At the r2SCAN on r2SCAN+rVV10 geometries level, an O atom (bonded to H and O; donating an H bond to O) of intact adsorbed H2O2 on bare monoclinic HfO2(001) (coverage 0.95 per nm²) (remark: the surface is metastable, as it has a lower form; at best metastable, as a reacted form is lower; a bond of the surface opens) shows a Bader charge of O (ground state) of -0.57 e.